crystal; symmetry; system; theory; remark; result
Ge1 Si5; Amm2; gallium substitutional on germanium, 1 of 12 replaced; GGA-PBEsol; -; calculated E_gap (HOMO-LUMO) 0.000 eV
As3 Ge3 La10; P31m; neutral interstitial hydrogen, supercell of 48 atoms; HISS; -; mean density of states in a window of roughly ±0.4 eV centred on EF 0.669 states/eV per atom
Cr1 Ge1 O4; I4_1md; (100) face, t_film = 9.3 Å; HSE03; doubtful: it includes the strain energy of another functional's geometry; specific surface energy 0.9 J/m^2
Fe1 Mn1 Si4; P4/mmm; germanium substitutional on silicon (next to 4 Mn and 1 Si), 1 of 36 replaced; r²SCAN; -; substitution energy E_sub 0.5 eV